According to DFT-LDA, a free-standing 2D crystal of Zn3FeBr8 has an average DOS within approximately ±0.2 eV of the Fermi level of 0.616 states/eV per atom, an electron spin polarization in an energy window around E_F of -100 % and a maximum site-projected spin moment of 3.428 μB.